Crystal, Symmetry, Case, Theory, Remark, Result
o-HfO2, Pca2_1, "H(i)-Sc(Hf) pair, charge -1, spin 1/2, about C1 symmetry, nucleus: O with 4 Hf at 2.11 to 2.27 Å, 2.7 Å from the atom with the most spin", r2SCAN on HSE06 geometries, this charge is never the stable one; the electron may be partly the host's own; in a test radical the isotropic part was over 25% off the all-electron value, ¹⁷O Fermi contact term -27.3 MHz; electron–nuclear dipolar coupling constant T for ¹⁷O (A∥ = A_iso + 2T) -8.26 MHz
m-ZrO2, -, "Ge(Zr)-C(O) pair, charge +1, spin 1/2, on the O site with 4 Zr at a mean 2.21 Å, about C1 symmetry, nucleus: O with 1 C at 1.41 Å and 3 Zr at 2.15 to 2.43 Å, 1.41 Å from the atom with the most spin", r2SCAN on HSE06 geometries, this charge is never the stable one; in a test radical the isotropic part was over 25% off the all-electron value, ¹⁷O Fermi contact term -27.4 MHz; electron–nuclear dipolar coupling constant T for ¹⁷O (A∥ = A_iso + 2T) -20.9 MHz
α-Al2O3, R-3c, "W(i) defect, charge +2, spin 1, about S6 symmetry, nucleus: O with 4 Al at 1.81 to 1.98 Å, 4.47 Å from the atom with the most spin, mean of 6 alike", HSE06, -, ¹⁷O Fermi contact term -0.34 MHz; electron–nuclear dipolar coupling constant T for ¹⁷O (A∥ = A_iso + 2T) -0.17 MHz; quadrupolar coupling constant χ of oxygen-17 2.20 MHz; asymmetry of the EFG tensor 0.71; Voronoi spin population of the atom 0.001 electrons; PAW-sphere p spin population of the atom 0.001 electrons
rutile TiO2, -, "Cr(Ti) defect, charge +1, spin 1/2, about C1 symmetry, nucleus: O with 1 Cr at 1.91 Å and 2 Ti at 1.96 to 1.99 Å, 1.91 Å from the atom with the most spin", PBEsol on HSE06 geometries, -, ¹⁷O Fermi contact term 2.87 MHz; electron–nuclear dipolar coupling constant T for ¹⁷O (A∥ = A_iso + 2T) -5.04 MHz; quadrupolar coupling constant χ of oxygen-17 -2.60 MHz; Voronoi spin population of the atom 0.009 electrons
MgO, -, "Sc(Mg)-Ga(Mg) pair, charge -1, spin 1/2, about C2v symmetry, nucleus: O with 4 Mg at 1.89 to 2.14 Å and 1 Sc at 2.15 Å, 2.15 Å from the atom with the most spin, mean of 2 alike", r2SCAN on HSE06 geometries, in a test radical the isotropic part was over 25% off the all-electron value, ¹⁷O Fermi contact term -6.01 MHz; electron–nuclear dipolar coupling constant T for ¹⁷O (A∥ = A_iso + 2T) -3.26 MHz
ZnO, -, "Na(Zn)-Cu(Zn) pair, charge -1, spin 1/2, about Cs symmetry, nucleus: O with 3 Zn at 1.95 to 1.97 Å and 1 Cu at 2.00 Å, 2.0 Å from the atom with the most spin, mean of 2 alike", HSE06, -, ¹⁷O Fermi contact term -18.4 MHz; electron–nuclear dipolar coupling constant T for ¹⁷O (A∥ = A_iso + 2T) -7.67 MHz; quadrupolar coupling constant χ of oxygen-17 -0.50 MHz; asymmetry of the EFG tensor 0.84; Voronoi spin population of the atom 0.039 electrons; s-orbital spin population in the atom's PAW sphere 0.002 electrons
alpha-quartz SiO2, P3_221, "Li(i)-C(O) pair, charge 0, spin 1/2, about C1 symmetry, nucleus: O with 2 Si at 1.61 to 1.62 Å, 2.8 Å from the atom with the most spin", DD-PBE0 on HSE06 geometries, -, ¹⁷O Fermi contact term -4.62 MHz; electron–nuclear dipolar coupling constant T for ¹⁷O (A∥ = A_iso + 2T) -4.48 MHz; quadrupolar coupling constant χ of oxygen-17 -5.35 MHz; Voronoi spin population of the atom 0.024 electrons
β-Ga2O3, C2/m, "Ti(Ga)-F(O) pair, charge +1, spin 1/2, on the O site with 3 Ga at a mean 1.91 Å and the Ga site with 6 O at a mean 2.00 Å, about C1 symmetry, nucleus: O with 2 Ga at 1.83 to 1.93 Å and 1 Ti at 1.99 Å, 1.99 Å from the atom with the most spin", HSE06, -, ¹⁷O Fermi contact term 5.09 MHz; electron–nuclear dipolar coupling constant T for ¹⁷O (A∥ = A_iso + 2T) -2.48 MHz; quadrupolar coupling constant χ of oxygen-17 -3.91 MHz; asymmetry of the EFG tensor 0.85; Voronoi spin population of the atom 0.020 electrons; s-orbital spin population in the atom's PAW sphere -0.001 electrons
tetragonal rutile SnO2, -, "Ga(Sn)-F(O) pair, charge +1, spin 1/2, about Cs symmetry, nucleus: O with 1 Ga at 2.18 Å and 2 Sn at 2.20 to 2.21 Å, with the most spin", r2SCAN on HSE06 geometries, in a test radical the isotropic part was over 25% off the all-electron value, ¹⁷O Fermi contact term -88.9 MHz; electron–nuclear dipolar coupling constant T for ¹⁷O (A∥ = A_iso + 2T) -110 MHz
rutile GeO2, -, "Cu(Ge) defect, charge -2, spin 1/2, about C2h symmetry, nucleus: O with 2 Ge at 1.80 to 1.81 Å and 1 Cu at 2.00 Å, 2.0 Å from the atom with the most spin, mean of 2 alike", HSE06, -, ¹⁷O Fermi contact term -30.2 MHz; electron–nuclear dipolar coupling constant T for ¹⁷O (A∥ = A_iso + 2T) -6.58 MHz; Voronoi spin population of the atom 0.032 electrons; s-orbital spin population in the atom's PAW sphere 0.004 electrons; PAW-sphere p spin population of the atom 0.027 electrons
bixbyite In2O3, Ia-3, "Co(In) defect, charge -1, spin 3/2, on the In site with 6 O at a mean 2.19 Å, about C2 symmetry, nucleus: O with 3 In at 2.11 to 2.16 Å and 1 Co at 2.24 Å, 2.24 Å from the atom with the most spin, mean of 2 alike", r2SCAN on HSE06 geometries, in a test radical the isotropic part was over 25% off the all-electron value, ¹⁷O Fermi contact term -9.33 MHz; electron–nuclear dipolar coupling constant T for ¹⁷O (A∥ = A_iso + 2T) -2.77 MHz
zircon-type HfSiO4, -, "H(i)-Y(Hf) pair, charge +1, spin 1/2, about C1 symmetry, nucleus: O with 1 Si at 1.60 Å, 1 Hf at 2.17 Å and 1 Y at 2.33 Å, 2.55 Å from the atom with the most spin", DD-PBE0 on HSE06 geometries, -, ¹⁷O Fermi contact term -2.95 MHz; electron–nuclear dipolar coupling constant T for ¹⁷O (A∥ = A_iso + 2T) -7.86 MHz; quadrupolar coupling constant χ of oxygen-17 -3.54 MHz; Voronoi spin population of the atom 0.043 electrons
hexagonal La2O3, P-3m1, "Ge on La's site next to interstitial O, charge 0, spin 1/2, about C1 symmetry, nucleus: O with 4 La at 2.31 to 2.62 Å, part of the defect, 5.65 Å from the atom with the most spin", PBEsol on HSE06 geometries, this charge is never the stable one, ¹⁷O Fermi contact term 0.01 MHz; electron–nuclear dipolar coupling constant T for ¹⁷O (A∥ = A_iso + 2T) -0.06 MHz; quadrupolar coupling constant χ of oxygen-17 -1.49 MHz; Voronoi spin population of the atom 0.000 electrons
cubic Y2O3, Ia-3, "Hf(Y) defect, charge 0, spin 1/2, on the Y site with 6 O at a mean 2.28 Å, about C1 symmetry, nucleus: O with 4 Y at 2.21 to 2.29 Å, 4.47 Å from the atom with the most spin", DD-PBE0 on HSE06 geometries, -, ¹⁷O Fermi contact term -15.1 MHz; electron–nuclear dipolar coupling constant T for ¹⁷O (A∥ = A_iso + 2T) -3.65 MHz; Voronoi spin population of the atom 0.067 electrons
cubic BN, F-43m, "O(N)-C(B) pair, charge +1, spin 1/2, about C3v symmetry, nucleus: O with 3 B at 1.53 Å, part of the defect, 2.16 Å from the atom with the most spin", HSE06, -, ¹⁷O Fermi contact term -109 MHz; electron–nuclear dipolar coupling constant T for ¹⁷O (A∥ = A_iso + 2T) -13.4 MHz; quadrupolar coupling constant χ of oxygen-17 7.61 MHz; asymmetry of the EFG tensor 0.00; Voronoi spin population of the atom 0.081 electrons; s-orbital spin population in the atom's PAW sphere 0.012 electrons
Si2N2O, Cmc21, "B on Si's site next to P on Si's site, charge +1, spin 1/2, about C1 symmetry, nucleus: O with 1 B at 1.43 Å and 1 Si at 1.62 Å, 2.47 Å from the atom with the most spin", HSE06, not fully relaxed, ¹⁷O Fermi contact term -9.28 MHz; electron–nuclear dipolar coupling constant T for ¹⁷O (A∥ = A_iso + 2T) -9.16 MHz; quadrupolar coupling constant χ of oxygen-17 -6.75 MHz; asymmetry of the EFG tensor 0.28; Voronoi spin population of the atom 0.050 electrons; s-orbital spin population in the atom's PAW sphere 0.002 electrons
HfZrO4, Pc, "Al on Zr's site next to La on Zr's site, polar orthorhombic phase, Hf and Zr in alternate (001) planes, charge -1, spin 1/2, about C1 symmetry, nucleus: O with 1 Al at 1.87 Å, 1 O at 2.09 Å, 1 Hf at 2.12 Å and 1 La at 2.46 Å, 2.09 Å from the atom with the most spin", PBEsol on HSE06 geometries, this charge is never the stable one, ¹⁷O Fermi contact term -50.5 MHz; electron–nuclear dipolar coupling constant T for ¹⁷O (A∥ = A_iso + 2T) -63.9 MHz; quadrupolar coupling constant χ of oxygen-17 -5.76 MHz; Voronoi spin population of the atom 0.406 electrons
ZrSiO4, I41/amd, "F on O's site next to interstitial H, charge +1, spin 1/2, about C1 symmetry, nucleus: O with 1 Si at 1.62 Å and 2 Zr at 2.13 to 2.27 Å, 2.27 Å from the atom with the most spin", r2SCAN on HSE06 geometries, this charge is never the stable one; in a test radical the isotropic part was over 25% off the all-electron value, ¹⁷O Fermi contact term 0.13 MHz; electron–nuclear dipolar coupling constant T for ¹⁷O (A∥ = A_iso + 2T) -1.07 MHz